MgMn4O8 in Pc by r2SCAN+U => ratio of bulk modulus to shear modulus 2.34, speed of sound (longitudinal) 7.00 km/s, sound velocity vT (shear mode) 3.65 km/s, Debye velocity 4.09 km/s, Debye temperature 547 K, minimum lattice contribution to the thermal conductivity 1.6 W/m-K
SbScZr in I4/mmm by r2SCAN (remark: metallic, and in good metals electrons carry most of the heat) => ratio of bulk modulus to shear modulus 2.09, speed of sound (longitudinal) 4.76 km/s, sound velocity vT (shear mode) 2.57 km/s, Debye velocity 2.87 km/s, Debye temperature 300 K, minimum lattice contribution to the thermal conductivity 0.68 W/m-K